DFT results

PtNiGe2 (P21/c), (010) surface, 11.9 Å film
functional: PBEsol
average nearest-neighbor distance: 2.384 angstrom
extent of the slab's atomic coordinates along the surface normal: 10.89 angstrom
minimum nearest-neighbour distance: 2.285 angstrom

Heusler TiFe2Sn (Fm-3m), (110) surface, 6.3 Å film
functional: PBEsol
remark: doubtful
average nearest-neighbor distance: 2.484 angstrom
extent of the slab's atomic coordinates along the surface normal: 4.734 angstrom
minimum nearest-neighbour distance: 2.421 angstrom

Hf2ZrCN2 (P-3m1), (10-10) surface, 5.6 Å film
functional: PBEsol
average nearest-neighbor distance: 2.061 angstrom
extent of the slab's atomic coordinates along the surface normal: 4.186 angstrom
minimum nearest-neighbour distance: 2.026 angstrom

Zn5S4Te (I-4m2), (100) surface, 7.8 Å film
functional: r2SCAN
average nearest-neighbor distance: 2.315 angstrom
extent of the slab's atomic coordinates along the surface normal: 6.906 angstrom
minimum nearest-neighbour distance: 2.267 angstrom

monoclinic Sn3Cu2Au(1 0 0) (C2/m), film 10.9 angstroms in thickness
functional: PBEsol
average nearest-neighbor distance: 2.622 angstrom
extent of the slab's atomic coordinates along the surface normal: 9.314 angstrom
minimum nearest-neighbour distance: 2.585 angstrom

orthorhombic MoHfSi(0 1 0) (Pnma), film 6.9 angstroms in thickness
functional: PBEsol
average nearest-neighbor distance: 2.557 angstrom
extent of the slab's atomic coordinates along the surface normal: 5.468 angstrom
minimum nearest-neighbour distance: 2.485 angstrom

trigonal ZnSiN2(11-20) (P3m1), film 6.1 angstroms in thickness
functional: PBE
average nearest-neighbor distance: 1.763 angstrom
extent of the slab's atomic coordinates along the surface normal: 5.187 angstrom
minimum nearest-neighbour distance: 1.643 angstrom

tetragonal NbTa3C4(1 1 0) (P4/mmm), film 9.0 angstroms in thickness
functional: PBE
average nearest-neighbor distance: 2.141 angstrom
extent of the slab's atomic coordinates along the surface normal: 6.845 angstrom
minimum nearest-neighbour distance: 2.042 angstrom

GaSb, (110) film, about 9 Å thick, with N for the outermost Sb
functional: PBE
average nearest-neighbor distance: 2.215 angstrom
thickness d from the bottommost to the topmost atom: 5.037 angstrom
shortest interatomic distance between a substituted site and the remainder of the film: 1.915 angstrom

SnGeTeSe, two-dimensional crystal
functional: PBE
average nearest-neighbor distance: 2.698 angstrom
thickness d from the bottommost to the topmost atom: 3.081 angstrom
cell length a: 6.239 angstrom
lattice constant b: 6.265 angstrom
mean nearest-neighbour (NN) distance of selenium for a coordination number of 3: 2.709 angstrom
mean nearest-neighbour (NN) distance of tellurium for a coordination number of 3: 2.950 angstrom

orthorhombic Al4GaAs5(1 0 0) (Imm2), film 6.1 angstroms in thickness
functional: PBE
average nearest-neighbor distance: 2.467 angstrom
extent of the slab's atomic coordinates along the surface normal: 4.552 angstrom
minimum nearest-neighbour distance: 2.450 angstrom

monoclinic NiCoSi2(0 0 1) (P21), film 13.3 angstroms in thickness
functional: PBEsol
average nearest-neighbor distance: 2.298 angstrom
extent of the slab's atomic coordinates along the surface normal: 11.83 angstrom
minimum nearest-neighbour distance: 2.263 angstrom